Task: estimate the r²SCAN result for a neutral S vacancy (site 3 of 3) in hexagonal MoS3TeV [P-6m2, hexagonal] (cell size N_atoms = 36).
Answer: electronic density of states near the Fermi level (within about 0.4 eV) 0.315 states/eV per atom, spin polarization P close to the Fermi level -9.75 %, total spin moment ms of the cell 7.649 μB and maximum site-projected spin moment 1.514 μB

Task: estimate the LDA result for the (111) surface of Ti3Te [Pm-3m] (9.4 Å film).
Answer: electronic density of states near the Fermi level (within about 0.2 eV) 1.228 states/eV per atom

Task: estimate the LDA result for monoclinic ordered Sr0.5Ca0.5Si0.25Ge0.75N [Pm, monoclinic].
Answer: electronic density of states near the Fermi level (within about 0.4 eV) 0.189 states/eV per atom

Task: estimate the PBEsol result for Mo substituting for Al in AlB2 [P6/mmm] (1 in 24) (remark: doubtful).
Answer: ΔE_sub -1.0 eV

Task: estimate the r²SCAN result for Pb8Sn2Se3S3Te4 [Amm2].
Answer: heat of formation -0.5 eV atom⁻¹

Task: estimate the TM result for the (100) surface of Sn2SiGe2 [C2/m] (9.4 Å film) (remark: doubtful: it includes the strain energy of another functional's geometry).
Answer: surface energy σ 0.7 J m-2

Task: estimate the PBEsol result for the (11-20) facet of rhombohedral BiLuO3 [R3c, rhombohedral] (slab thickness = 8.8 Å).
Answer: computed lowest direct band-gap energy E_dir 2.312 eV

Task: estimate the PBEsol result for Si substituting for N (site 1 of 4) in InAl3N4 [P21] (1 in 16).
Answer: ΔE_sub 6.6 eV

Q: What does PET-OMat-S (machine-learned potential) give for the (11-20) surface of NaRhSe2 [R-3m] (5.7 Å film)?
A: The surface energy σ is 0.7 J m-2.

Task: estimate the PET-OMat-S+D3(BJ) (machine-learned potential) result for Sb4SeSTe4 [Pm].
Answer: heat of formation -0.2 eV atom⁻¹

Task: estimate the PBEsol result for S substituting for Br in rock-salt RbBr [Fm-3m] (1 in 16).
Answer: total spin moment ms of the cell 1 μB and maximum site-projected spin moment 0.792 μB

Task: estimate the HSE06 result for the (110) facet of orthorhombic Al2As3In [Cmc21, orthorhombic] (slab thickness = 12.3 Å).
Answer: IP 5.7 eV

Task: estimate the PBEsol+DMFT result for the (10-10) surface of TiPdIn [P-62m] (11.0 Å film).
Answer: maximum PM-phase persistent d-shell moment 0.560 μB, max. d-shell μ_inst 1.728 μB and mass enhancement m*/m 1.399

Q: What does HSE06 give for neutral H in an interstitial position in cubic CuInNi4 [F-43m, cubic] (vs. pure elements, 24 atoms/cell) (remark: not the ground state; doubtful: it includes the strain energy of another functional's geometry)?
A: The ΔEf is 0.1 eV.

Q: What does PBEsol give for monoclinic CuIrS2 [P21/m, monoclinic]?
A: The electron band mass is 0.36 mₑ.

Q: What does optB88-vdW give for Br substituting for O (site 1 of 3) in Ag2BiO3 [Pnn2] (1 in 12)?
A: The total spin moment ms of the cell is 1.001 μB and the maximum site-projected spin moment is 0.134 μB.

Task: estimate the MS-B86bl result for the (001) surface of Ta2Mn [I4/mmm] (14.5 Å film).
Answer: work function φ 4.3 eV

Q: What does r²SCAN give for Y4HfTiIr2Si4 [I-42m]?
A: The V/N is 20 Å³/atom.

Task: estimate the MACE-MPA-0 (machine-learned potential) result for Hf3Sc3Mn2Ru4 [I4/mmm].
Answer: V/N 17 Å³/atom

Task: estimate the TM result for tetragonal RhSrZn [P4/nmm, tetragonal] (remark: doubtful: it includes the strain energy of another functional's geometry).
Answer: heat of formation -0.3 eV atom⁻¹

Task: estimate the LDA result for tetragonal Mn2Ta3W [P4/mmm, tetragonal] (remark: doubtful: it includes the strain energy of another functional's geometry).
Answer: heat of formation -0.1 eV atom⁻¹

Q: What does HSE06 give for a neutral Tl antisite on the Te site in tetragonal BrTe2Tl5 [I4/mcm, tetragonal] (cell size N_atoms = 32)?
A: The computed largest energy gap near the Fermi level is 0.566 eV and the computed HOMO-LUMO gap is 0.000 eV.

Task: estimate the LDA result for the (100) facet of orthorhombic CuIr2Sc3 [Cmmm, orthorhombic] (slab thickness = 9.1 Å).
Answer: electronic density of states near the Fermi level (within about 0.2 eV) 0.568 states/eV per atom

Q: What does r²SCAN give for the (100) facet of orthorhombic BaMgO5Y2 [Immm, orthorhombic] (slab thickness = 5.6 Å)?
A: The electron affinity χ is 1.5 eV.

Task: estimate the r²SCAN result for orthorhombic ordered Ta0.5Nb0.5W3 [Cmmm, orthorhombic].
Answer: a-axis lattice constant 6.392 Å, b lattice parameter 9.033 Å and c-axis lattice parameter 4.522 Å

Task: estimate the r²SCAN result for hexagonal Sc2Se [P63/mmc, hexagonal].
Answer: heat of formation -1.1 eV atom⁻¹

Q: What does r²SCAN give for rhombohedral AlCa2Rh [R3m, rhombohedral]?
A: The a-axis lattice constant is 4.182 Å, the c-axis lattice parameter is 22.89 Å, the mass per unit volume is 3.019 g/cc, the mean distance to the closest neighbouring atom is 2.784 Å and the min. internuclear distance is 2.414 Å.

Q: What does r²SCAN give for the (101) facet of tetragonal Co3Ni2Pd [P4/mmm, tetragonal] (slab thickness = 9.8 Å)?
A: The electronic density of states near the Fermi level (within about 0.2 eV) is 0.857 states/eV per atom, the spin polarization P close to the Fermi level is -65.82 % and the maximum site-projected spin moment is 2.082 μB.

Task: estimate the HSE06 result for a (110) slab of AlPd (approximately 10 Å thick).
Answer: electronic density of states near the Fermi level (within about 0.2 eV) 0.359 states/eV per atom

Task: estimate the MACE-MPA-0 (machine-learned potential) result for substitutional Nb on the Mo site in cubic GaMo6Si [Pm-3, cubic] (on 1 of 24 sublattice sites).
Answer: ΔE_sub -0.2 eV

Q: What does HSE06 give for the (11-20) facet of rhombohedral LuPo2Tl [R-3m, rhombohedral] (slab thickness = 13.2 Å)?
A: The IP is 4.5 eV.

Q: What does MS-B86bl give for the (010) facet of orthorhombic InPd4Sb3 [Imm2, orthorhombic] (slab thickness = 5.6 Å)?
A: The computed electronic band gap is 0.0 eV.